Simulation summary

DFT-LDA predicts that wurtzite AlN alloyed with Zn and Hf at 25% and 25% of the cation sites, respectively (zero stress, one Al$_{24}$Zn$_{12}$Hf$_{12}$N$_{48}$ special quasirandom structure (SQS)) has a static permittivity perpendicular to c (at fixed strain) of 10.72 and a static permittivity along c (at fixed strain) of 17.74. DFT (PBEsol) predicts that wurtzite Ga$_{0.75}$Sc$_{0.25}$N containing 8.33 at.% gadolinium relative to total cations (zero stress, one Ga$_{32}$Sc$_{12}$Gd$_{4}$N$_{48}$ special quasirandom structure (SQS)) (remark: not checked against measurements) has a static permittivity perpendicular to c (at fixed strain) of 11.63 and a static permittivity along c (at fixed strain) of 14.84. r2SCAN meta-GGA predicts that wurtzite GaN with B on 4.17% of the cation sites ((0001) film at +1% biaxial strain, one quasi-random Ga46B2N48 cell) (remark: not checked against measurements) has a static permittivity perpendicular to c (at fixed strain) of 10.09 and a static permittivity along c (at fixed strain) of 10.83. r²SCAN+rVV10 gives wurtzite AlN alloyed with Li and Si at 12.5% and 25% of the cation sites, respectively (zero stress, one Al$_{30}$Si$_{12}$Li$_{6}$N$_{48}$ special quasirandom structure (SQS)) a static permittivity perpendicular to c (at fixed strain) of 8.24 and a static permittivity along c (at fixed strain) of 9.58. r²SCAN+rVV10 predicts that wurtzite GaN with B on 4.17% of the cation sites (stress-free, one quasi-random Ga46B2N48 cell) (remark: not checked against measurements) has a static permittivity perpendicular to c (at fixed strain) of 9.67 and a static permittivity along c (at fixed strain) of 10.64. HSE06 hybrid DFT predicts that anion-substituted WZ ZnO ([Se] = 4.17% of anions) (relaxed lattice, Zn$_{48}$O$_{46}$Se$_{2}$ simulation cell) (remark: not checked against measurements) has a static permittivity perpendicular to c (at fixed strain) of 8.48 and a static permittivity along c (at fixed strain) of 9.59. DFT (PBEsol) predicts that wurtzite AlN with Ca on 25% of the cation sites and Si on 25% of the cation sites (stress-free, one quasi-random Al24Ca12Si12N48 cell) has a static permittivity perpendicular to c (at fixed strain) of 11.41 and a static permittivity along c (at fixed strain) of 12.61. DFT-LDA gives wurtzite Al$_{0.67}$Sc$_{0.33}$N with Mg on 12.5% of the cation sites and compensating vacancies on 4.17% of the N sites (zero stress, one Al$_{26}$Sc$_{16}$Mg$_{6}$N$_{46}$ special quasirandom structure (SQS)) a static permittivity perpendicular to c (at fixed strain) of 10.27 and a static permittivity along c (at fixed strain) of 16.24. DFT-LDA gives wurtzite GaN with Ca on 12.5% of the cation sites and Zr on 12.5% of the cation sites (stress-free, one quasi-random Ga36Ca6Zr6N48 cell) (remark: not checked against measurements) a static permittivity perpendicular to c (at fixed strain) of 11.41 and a static permittivity along c (at fixed strain) of 13.71. r²SCAN+rVV10 predicts that wurtzite AlN containing 16.7 at.% scandium relative to total cations (zero stress, one Al$_{40}$Sc$_{8}$N$_{48}$ special quasirandom structure (SQS)) has a static permittivity perpendicular to c (at fixed strain) of 8.61 and a static permittivity along c (at fixed strain) of 10.92. DFT-LDA gives wurtzite BeO containing 8.33 at.% magnesium relative to total cations (zero stress, one Be$_{44}$Mg$_{4}$O$_{48}$ special quasirandom structure (SQS)) (remark: not checked against measurements) a static permittivity perpendicular to c (at fixed strain) of 6.86, a static permittivity along c (at fixed strain) of 7.82, an optical permittivity perpendicular to c of 3.09 and an optical permittivity along c of 3.15. HSE06 hybrid DFT predicts that wurtzite AlN with B on 8.33% of the cation sites, with the dopants filling whole columns along c (stress-free, Al44B4N48 cell) has a static permittivity perpendicular to c (at fixed strain) of 8.03 and a static permittivity along c (at fixed strain) of 9.38. DFT (PBEsol) predicts that wurtzite Al0.75Sc0.25N with Mg on 6.25% of the cation sites and compensating vacancies on 2.08% of the N sites (stress-free, one quasi-random Al33Sc12Mg3N47 cell) has a static permittivity perpendicular to c (at fixed strain) of 9.77 and a static permittivity along c (at fixed strain) of 13.81. HSE06 hybrid DFT predicts that wurtzite ZnO with Na on 4.17% of the cation sites and compensating vacancies on 2.08% of the O sites (stress-free, one quasi-random Zn46Na2O47 cell) (remark: not checked against measurements) has a static permittivity perpendicular to c (at fixed strain) of 7.94 and a static permittivity along c (at fixed strain) of 9.01. DFT-LDA gives wurtzite AlN alloyed with Mg and Si at 8.33% and 8.33% of the cation sites, respectively ((0001) film, biaxial strain ε = +2%, one quasi-random cation arrangement in an Al$_{40}$Mg$_{4}$Si$_{4}$N$_{48}$ cell) (remark: not checked against measurements) a static permittivity perpendicular to c (at fixed strain) of 8.64 and a static permittivity along c (at fixed strain) of 10.20. r²SCAN+rVV10 gives wurtzite GaN containing 33.3 at.% yttrium relative to total cations ((0001) film, biaxial strain ε = 0%, one quasi-random cation arrangement in a Ga$_{32}$Y$_{16}$N$_{48}$ cell) (remark: not checked against measurements) a static permittivity perpendicular to c (at fixed strain) of 11.60 and a static permittivity along c (at fixed strain) of 15.05. DFT-LDA predicts that w-Al$_{0.67}$Sc$_{0.33}$N with mutually compensating cation and nitrogen vacancies (2.08% and 2.08% of the respective sublattices) (zero stress, one Al$_{31}$Sc$_{16}$N$_{47}$ special quasirandom structure (SQS)) has a static permittivity perpendicular to c (at fixed strain) of 10.00 and a static permittivity along c (at fixed strain) of 15.15. HSE06 hybrid DFT gives wurtzite AlN alloyed with Mg and Ta at 33.3% and 16.7% of the cation sites, respectively (zero stress, one Al$_{24}$Mg$_{16}$Ta$_{8}$N$_{48}$ special quasirandom structure (SQS)) a static permittivity perpendicular to c (at fixed strain) of 9.10 and a static permittivity along c (at fixed strain) of 12.84. r²SCAN+rVV10 predicts that wurtzite AlN doped with In (25% of all cation sites), with the dopants restricted to alternating c-planes (relaxed lattice, Al$_{36}$In$_{12}$N$_{48}$ simulation cell) has a static permittivity perpendicular to c (at fixed strain) of 8.82 and a static permittivity along c (at fixed strain) of 9.74. DFT-LDA predicts that wurtzite AlN alloyed with Li and Ta at 16.7% and 16.7% of the cation sites, respectively (zero stress, one Al$_{32}$Li$_{8}$Ta$_{8}$N$_{48}$ special quasirandom structure (SQS)) has a static permittivity perpendicular to c (at fixed strain) of 10.79 and a static permittivity along c (at fixed strain) of 31.23. DFT-LDA gives wurtzite GaN alloyed with Ca and Si at 25% and 25% of the cation sites, respectively (zero stress, one Ga$_{24}$Ca$_{12}$Si$_{12}$N$_{48}$ special quasirandom structure (SQS)) (remark: not checked against measurements) a static permittivity perpendicular to c (at fixed strain) of 11.74 and a static permittivity along c (at fixed strain) of 12.21. r²SCAN+rVV10 gives w-Al$_{0.75}$Sc$_{0.25}$N:(Ti,C) with Ti substituting 8.33% of cations and C substituting 8.33% of anions (zero stress, one Al$_{32}$Sc$_{12}$Ti$_{4}$C$_{4}$N$_{44}$ special quasirandom structure (SQS)) a static permittivity perpendicular to c (at fixed strain) of 10.10 and a static permittivity along c (at fixed strain) of 14.60. DFT (PBEsol) predicts that wurtzite Al$_{0.67}$Sc$_{0.33}$N containing 8.33 at.% lanthanum relative to total cations ((0001) film, biaxial strain ε = -3%, one quasi-random cation arrangement in an Al$_{28}$Sc$_{16}$La$_{4}$N$_{48}$ cell) (remark: not checked against measurements) has a static permittivity perpendicular to c (at fixed strain) of 12.01 and a static permittivity along c (at fixed strain) of 14.80. DFT-LDA predicts that wurtzite Ga$_{0.75}$Sc$_{0.25}$N containing 16.7 at.% boron relative to total cations (zero stress, one Ga$_{28}$Sc$_{12}$B$_{8}$N$_{48}$ special quasirandom structure (SQS)) (remark: not checked against measurements) has a static permittivity perpendicular to c (at fixed strain) of 11.68 and a static permittivity along c (at fixed strain) of 15.00.